DFT results

When Fe3Ni (P4/mmm) is calculated with WC (remark: doubtful), the mean carrier speed at the Fermi energy is 2.204 10⁵ m/s.
We ran DFT (PBEsol) on antifluorite Mg2Ge (Fm-3m) (+1% biaxial strain in the (111) plane) and found that its average volume per atom is 22 Å³ per atom.
When tetragonal AlInSe2 (P4/mmm) is calculated with hybrid DFT (HSE06), the average DOS within approximately ±0.2 eV of the Fermi level is 0.387 states/eV per atom and the mean carrier speed at the Fermi energy is 9.233 10⁵ m/s.
When rhombohedral BaMgZn2 (R3m) is calculated with hybrid DFT (HSE06), the average volume per atom is 28 Å³ per atom.
When SbN9 (R-3) (at 1 GPa) is calculated with HSE06+D3, the computed smallest valence-to-conduction band gap at the same k-point is 3.756 eV and the median ħω of optical transitions is 7.079 eV.
We ran AM05+SOC on tetragonal CrSe (I-4m2) and found that its magnetic moment is 0.0 μB/atom.
When tetragonal FePd2Ti (I4/mmm) is calculated with DFT (LDA), the computed band gap is 0.0 eV.
We ran hybrid DFT (HSE06) on rhombohedral CdS3TeZn3 (R3m) and found that its computed smallest valence-to-conduction band gap at the same k-point is 2.029 eV.
When orthorhombic CoPd (Pmma) ((001) biaxial strain, ε = +1.5%) is calculated with DFT (LDA), the average volume per atom is 13 Å³ per atom.
When Be3CdHg3S7 (R3m) is calculated with hybrid DFT (HSE06) (remark: doubtful: it includes the strain energy of another functional's geometry), the E_f is -0.5 eV per atom.
When trigonal AuPd2Te6 (P-31m) (P-31m site ordering, fraction of unlike pairs = 33%) is calculated with WC (remark: doubtful: it includes the strain energy of another functional's geometry), the E_rel (reference: P-31m ordering, 67% unlike pairs) is 6.050 meV per atom.
We ran rev-vdW-DF2 on triclinic As7BiO12 (P1) and found that its average volume per atom is 15 Å³ per atom.
We ran DFT (PBEsol) on rhombohedral CdCl6Pb (R-3) and found that its bulk modulus K is 23 GPa.
We ran DFT (r2SCAN) on tetragonal tungsten bronze K2LaNb5O15 (P4/mbm) ((001) biaxial strain, ε_∥ = -3.6%, ε_⊥ = 0) and found that its lowest ω_opt(Γ) (< 0 if imaginary) is -213.8 1/cm, its ε_∞ (isotropic average) is 5.399, its n_∞ (orientational average) is 2.324 and its birefringence (n_e − n_o) is 0.076.
We ran hybrid DFT (HSE06) on trigonal AlAsB5P5 (P3m1) and found that its computed smallest valence-to-conduction band gap at the same k-point is 2.006 eV.
We ran HSE06+D3(BJ) on cubic S2Si (Pa-3) and found that its computed band gap is 0.0 eV.